Ba4TiAs4 (P-43n), gap: HSE06, wavelength: 589, thickness: 500
functional: an independent-particle absorption spectrum (r2SCAN, shifted to HSE06's gap)
calculated absorption onset relative to the band gap: 0.02 eV
RI at 589 nm: 3.64
birefringence at 589 nm: 0.000

Mg2AlNbO6 (R3), gap: HSE06, wavelength: 589, thickness: 500
functional: an independent-particle absorption spectrum (r2SCAN, shifted to HSE06's gap)
calculated absorption onset relative to the band gap: 0.02 eV
RI at 589 nm: 1.96
birefringence at 589 nm: 0.091

calcite-type VBO3 (R-3c), gap: own, wavelength: 589, thickness: 500
functional: r2SCAN+U
calculated absorption onset relative to the band gap: 0.54 eV
calculated Kane energy EP of the lowest direct interband transition: 0.00 eV
RI at 589 nm: 1.95
birefringence at 589 nm: 0.326

lanthanum vanadium trioxide (Pnma, no. 62), gap: own, wavelength: 589, thickness: 500
functional: r2SCAN+U
calculated absorption onset relative to the band gap: 0.08 eV
calculated Kane energy EP of the lowest direct interband transition: 0.02 eV
RI at 589 nm: 2.07
birefringence at 589 nm: 0.651

C42H22O2N6S8 (P-1, no. 2), gap: HSE06, wavelength: 589, thickness: 500
functional: an independent-particle absorption spectrum (r2SCAN, shifted to HSE06's gap)
calculated absorption onset relative to the band gap: 0.38 eV
RI at 589 nm: 2.38
birefringence at 589 nm: 1.357

Al4Cd7CaAs4S8 (R3m, no. 160), gap: HSE06, wavelength: 589, thickness: 500
functional: an independent-particle absorption spectrum (r2SCAN+rVV10, shifted to HSE06's gap)
calculated absorption onset relative to the band gap: 0.12 eV
RI at 589 nm: 2.70
birefringence at 589 nm: 0.003

Sr2SnI3 (P-3m1), gap: HSE06, wavelength: 589, thickness: 500
functional: an independent-particle absorption spectrum (r2SCAN+rVV10, shifted to HSE06's gap)
calculated absorption onset relative to the band gap: 0.65 eV
RI at 589 nm: 2.66
birefringence at 589 nm: 0.343